G₀W₀@r2SCAN (with r2SCAN's spin-orbit coupling added) gives defect chalcopyrite ZnGa2Se4 (I-4) a calculated least direct gap by G0W0 with spin-orbit coupling of 2.82 eV and a calculated excess of the least direct gap over the band gap by G0W0 with spin-orbit coupling of 0.00 eV.